A neutral selenium self-interstitial (Se_i) in Zr4HfSe10 (#12) (30-atom cell, chemical potentials of the pure elements) was studied in BEEF-vdW, where its formation energy equals 1.10 eV.